Calculated properties

crystal & symmetry & system & experiment & method & remark & result \\
\hline
BaCl2 & Pnma & neutral Cl vacancy (3-fold site), 24-atom cell & - & r2SCAN & - & net spin moment of the cell 1 μB; largest spin moment on one atom 0.020 μB \\
ordered Cd$_{0.5}$Zn$_{0.5}$Te & P3m1, #156 & - & - & PBE & - & volume 32.5 Å³ per atom \\
(0001) β-germanium(IV) nitride surface & - & t$_{film}$ = 7.7 Å & - & r2SCAN & - & ionization potential 6.18 eV \\
ordered Zn$_{0.5}$Cd$_{0.5}$InAlO$_4$ & Imm2, #44 & - & - & MACE-MPA-0 (machine-learned potential) & - & transverse speed of sound in a polycrystal 3.260 km/s; elastic Debye temperature 474.0 K \\
KVH$_3$ & Pm$\bar{3}$m, #221 & chromium atom occupying a vanadium lattice site, site fraction 1/8 & - & PBEsol & - & net spin moment of the cell 1 μB; largest spin moment on one atom 3.338 μB \\
CuZn2AlSe4 & I-42m & Cd substituting for Al, 1 in 4 & - & PBEsol+D3(BJ) & doubtful & net spin moment of the cell 0.070 μB; largest spin moment on one atom 0.013 μB \\
GaAl5As6 & Pmm2 & neutral As-on-Al antisite (site 3 of 3), 24-atom cell, from the pure elements & - & PBE & doubtful: it includes the strain energy of another functional's geometry & formation energy 2.30 eV \\
(110) MnP-type nickel monosilicide surface & - & t$_{film}$ = 7.0 Å & - & vdW-DF2 & - & density of states within about 0.2 eV of the Fermi level 0.392 states/eV per atom \\
(110) LiFe$_2$ZnAs$_2$ surface & Pmma, #51 & t$_{film}$ = 3.8 Å & - & PBE & doubtful & density of states within about 0.2 eV of the Fermi level 1.054 states/eV per atom \\
6H-ZnS & P63mc & (10-10) surface, 7.8 Å film & - & PBE & - & surface energy 0.73 J/m² \\
(001) AuBe surface & P2$_1$3, #198 & t$_{film}$ = 7.0 Å & - & PBE & - & density of states within about 0.2 eV of the Fermi level 0.250 states/eV per atom \\
(010) ordered In$_{0.8}$Ga$_{0.2}$P$_{0.2}$As$_{0.8}$ surface & Imm2, #44 & t$_{film}$ = 8.4 Å & - & PBEsol & - & electron affinity 4.13 eV \\
(110) TiNbSi$_4$ surface & F222, #22 & t$_{film}$ = 6.2 Å & - & LDA & - & density of states within about 0.2 eV of the Fermi level 0.675 states/eV per atom \\
(110) bcc tungsten surface & - & t$_{film}$ = 11.3 Å & work function 5.25 eV (bcc, single crystal, (110) face, field emission retarding potential) & revPBE & - & work function 4.40 eV \\
ordered Sn$_{0.5}$Si$_{0.5}$C & P$\bar{4}$m2, #115 & - & - & PBEsol & - & density 5.504 g/cm³; mean distance to the nearest neighbour 1.982 Å; mean distance from Si to its 4 nearest neighbours 1.928 Å; mean distance from Sn to its 4 nearest neighbours 2.144 Å \\
ordered AlTa$_{0.5}$Nb$_{0.5}$O$_4$ & Immm, #71 & - & - & r2SCAN & doubtful: it includes the strain energy of another functional's geometry & energy of mixing from AlNbO4 and AlTaO4 in the Cmmm structure -0.266 meV/atom \\
(110) Bi1 Nb1 Te4 surface & Imma, orthorhombic & thickness t = 5.7 Å & - & MS2 & - & electron affinity 4.59 eV \\
CdHgZnTe3 & Imm2 & (100) surface, 9.0 Å film & - & HSE06@PBE & - & electron affinity 3.64 eV \\
Sc2Nb2AuAg & Cm & (010) surface, 6.1 Å film & - & r2SCAN & - & work function 3.61 eV \\
(0001) Cu$_2$HfP$_2$ surface & P$\bar{3}$m1, #164 & t$_{film}$ = 18.2 Å & - & PBE & - & density of states within about 0.2 eV of the Fermi level 0.146 states/eV per atom \\
ordered Ge$_{0.3}$Si$_{0.7}$ & Cm, #8 & arsenic atom occupying a silicon lattice site (site 5 of 7), site fraction 1/21 & - & PET-OMat-S (machine-learned potential) & - & substitution energy 0.37 eV \\
BiSb$_3$Se$_3$Te$_3$ & - & neutral antisite selenium on the tellurium sublattice (site 3 of 3) in a sheet, 20-atom simulation cell, with respect to the elemental phases & - & PBEsol & - & formation energy -0.18 eV \\
tantalum arsenide & I4$_1$md, #109 & neutral antisite tantalum on the arsenic sublattice, 36-atom host supercell, As-rich regime & - & PBEsol & - & formation energy 5.44 eV \\
tungstenite (tungsten disulphide) & P6$_3$/mmc, #194 & with +2.4% equibiaxial strain applied parallel to (0001) & unstrained WS2 (2H, P63/mmc): band gap 1.4 eV (bulk, indirect) & HSE06 & - & calculated widest gap near the Fermi level 1.268 eV; calculated gap between filled and empty levels 1.268 eV \\
beta-zirconium nitride chloride & - & 2D sheet, number of layers: 2 & - & r2SCAN & - & electron affinity 4.75 eV \\
tetragonal strontium titanium oxide & I4/mcm, #140 & neutral antisite titanium on the strontium sublattice, 40-atom simulation cell, with respect to the elemental phases & - & PBEsol & - & formation energy 3.94 eV \\
(11$\bar{2}$0) LiCrPBr surface & P3m1, #156 & t$_{film}$ = 7.0 Å & - & SevenNet-l3i5 (machine-learned potential) & - & surface energy 0.55 J/m² \\
Sc$_2$InN$_3$ & Immm, #71 & lead atom occupying a scandium lattice site, site fraction 1/10 & - & PBEsol & - & calculated widest gap near the Fermi level 1.028 eV; calculated gap between filled and empty levels 0.000 eV \\
Ta$_6$SnPb & Pm$\bar{3}$, #200 & - & - & WC & doubtful & density of states within about 0.4 eV of the Fermi level 0.895 states/eV per atom \\
NaTiNBr & R3m, #160 & sulfur atom occupying a bromine lattice site, S doping level: 25% & - & LAK & - & density of states within about 0.4 eV of the Fermi level 0.232 states/eV per atom; spin polarisation near the Fermi level 72.71 %; net spin moment of the cell 3 μB; largest spin moment on one atom 0.693 μB \\
Sn4S5Se3 & P1 & Sb substituting for Se (site 1 of 3), 1 in 6 & - & PBE+D3(BJ) & - & lattice constant a 3.727 Å; lattice constant b 6.392 Å; lattice constant c 12.54 Å; mean distance from the doped site to its 3 nearest neighbours 2.988 Å; change in volume per atom 0.221 % \\
(010) Ti$_2$N$_2$O surface & Cmc2$_1$, #36 & t$_{film}$ = 12.0 Å & - & LDA & doubtful: it includes the strain energy of another functional's geometry & surface energy 1.57 J/m² \\